Simulation summary

DFT (PBEsol) run on titanium orthosilicate (Pmmm), -3% (001) biaxial strain finished: longest Ti bond length in the first coordination shell = 1.928 Å, ε_zz (z normal to the (001) plane) = 1.122 %
DFT (r2SCAN) run on TiRu3Al5 (Imm2), under 2.5 GPa finished: longest Ti bond length in the first coordination shell = 2.967 Å, volumetric strain = -1.746 %
r2SCAN+D3(BJ) run on ZrTiTe4 (P2/m), -2% uniaxial strain along [001] finished: longest Ti bond length in the first coordination shell = 2.789 Å, average transverse strain = 0.444 %
DFT (PBEsol) run on Ti2Si2O7 (C2/m), +0.75% uniaxial strain along [010] finished: longest Ti bond length in the first coordination shell = 2.097 Å, average transverse strain = -0.268 %
DFT (r2SCAN) run on Hf2ZrTiN4 (C2/m), +1.5% biaxial strain in the (100) plane finished: longest Ti bond length in the first coordination shell = 2.257 Å, ε_zz (z normal to the (100) plane) = -1.138 %
hybrid DFT (HSE06) run on ramsdellite TiO2 (Pnma), -1.5% uniaxial strain along [010] finished: longest Ti bond length in the first coordination shell = 2.082 Å, average transverse strain = 0.342 %
r2SCAN+D3(BJ) run on ordered Hf0.5Zr0.25Ti0.25Se2 (P2), -0.8% (100) biaxial strain finished: longest Ti bond length in the first coordination shell = 2.588 Å, ε_zz (z normal to the (100) plane) = 0.373 %
DFT (r2SCAN) run on Ti6NbAl5 (Cmmm), +2.4% (010) biaxial strain finished: longest Ti bond length in the first coordination shell = 3.441 Å, ε_zz (z normal to the (010) plane) = -1.535 %
r2SCAN+rVV10 run on TiSnS2Se2 (C2/m), +0.8% (100) biaxial strain finished: longest Ti bond length in the first coordination shell = 2.574 Å, ε_zz (z normal to the (100) plane) = -1.019 %
DFT (r2SCAN) run on TiW2NiSi4 (Pm), under uniaxial strain of +1.2% in the [010] direction finished: longest Ti bond length in the first coordination shell = 2.719 Å
DFT (r2SCAN) run on HfTi3Ge4 (Pmmm) finished: longest Ti bond length in the first coordination shell = 3.072 Å
DFT (PBEsol) run on TiSSe (I2_12_12_1) finished: longest Ti bond length in the first coordination shell = 2.386 Å
DFT (r2SCAN) run on Ti3Ru3IrPt2Sn3 (Imm2), under uniaxial strain of +0.75% in the [100] direction finished: longest Ti bond length in the first coordination shell = 2.957 Å, average transverse strain = -0.270 %
DFT (r2SCAN) run on WTi2IrO8 (Cmm2), under 10 GPa finished: longest Ti bond length in the first coordination shell = 2.029 Å, volumetric strain = -3.575 %
DFT (r2SCAN) run on TiIrSi (Pnma), under uniaxial strain of +0.5% in the [001] direction finished: longest Ti bond length in the first coordination shell = 2.907 Å, average transverse strain = -0.164 %
DFT (r2SCAN) run on Ti3Rh2Cu2Al (Pmm2), +1.6% (001) biaxial strain finished: longest Ti bond length in the first coordination shell = 3.146 Å, ε_zz (z normal to the (001) plane) = -2.352 %
DFT (r2SCAN) run on Ti2Ga (Cmcm) finished: longest Ti bond length in the first coordination shell = 3.034 Å
r2SCAN+D3(BJ) run on Zr2SnTiTe8 (C2/m), +1.5% biaxial strain in the (001) plane finished: longest Ti bond length in the first coordination shell = 2.848 Å, ε_zz (z normal to the (001) plane) = -1.675 %
DFT (r2SCAN) run on TiNbMo5 (Fmm2), +0.5% uniaxial strain along [010] finished: longest Ti bond length in the first coordination shell = 3.300 Å, average transverse strain = -0.159 %
DFT (r2SCAN) run on TiNiAl6 (C2/m), under 2.5 GPa finished: longest Ti bond length in the first coordination shell = 2.811 Å, volumetric strain = -2.049 %
DFT (r2SCAN) run on ZrTiN2 (C2), -1.5% biaxial strain in the (010) plane finished: longest Ti bond length in the first coordination shell = 2.268 Å, ε_zz (z normal to the (010) plane) = 1.052 %
r2SCAN+D3(BJ) run on TiSOCl6 (P-1) finished: longest Ti bond length in the first coordination shell = 2.463 Å
DFT (r2SCAN) run on TiMoGe (Pnma), under 7.5 GPa finished: longest Ti bond length in the first coordination shell = 3.013 Å, volumetric strain = -3.707 %
DFT (r2SCAN) run on Zr4TiTaN6 (Amm2), +1% (100) biaxial strain finished: longest Ti bond length in the first coordination shell = 2.244 Å, ε_zz (z normal to the (100) plane) = -0.498 %
DFT (r2SCAN) run on TiNbMoCu (Pmmm), +1.5% (001) biaxial strain finished: longest Ti bond length in the first coordination shell = 3.282 Å, ε_zz (z normal to the (001) plane) = -1.384 %
DFT (r2SCAN) run on Ti7W5 (Cmmm), -1.5% (001) biaxial strain finished: longest Ti bond length in the first coordination shell = 3.434 Å, ε_zz (z normal to the (001) plane) = 1.464 %
DFT (r2SCAN) run on Ti2ZnGa3 (Cmmm) finished: longest Ti bond length in the first coordination shell = 2.926 Å
hybrid DFT (HSE06) run on TiSn3O8 (Immm), -1% (001) biaxial strain finished: longest Ti bond length in the first coordination shell = 1.972 Å, ε_zz (z normal to the (001) plane) = 0.397 %
DFT (r2SCAN) run on ordered Hf1.5Ti0.5N (Amm2) finished: longest Ti bond length in the first coordination shell = 2.121 Å
r2SCAN+rVV10 run on TiMnTe4 (C2/m), under 2 GPa finished: longest Ti bond length in the first coordination shell = 2.743 Å, volumetric strain = -5.257 %
DFT (r2SCAN) run on TiNi5 (Cmmm), +1.5% (001) biaxial strain finished: longest Ti bond length in the first coordination shell = 2.532 Å, ε_zz (z normal to the (001) plane) = -1.849 %
DFT (PBEsol) run on CsUTiTe5 (Pmma) finished: longest Ti bond length in the first coordination shell = 3.033 Å